{"compound": "one CO2 molecule on free-standing monolayer h-BN with a ten-atom hole (two fused rings) whose 8 rim atoms each carry one H", "system": "the relaxed defect's two sides differ, and one is called the upper, in its physisorption well on the upper side", "method": "r²SCAN+rVV10", "closest C(molecule)···H(sheet) contact [Å]": 2.77, "closest C(molecule)···B(sheet) contact [Å]": 3.31, "longest C-O bond length in the molecule [Å]": 1.170, "maximum atomic displacement in the sheet [Å]": 0.60, "net spin moment [Bohr magnetons]": 0.00}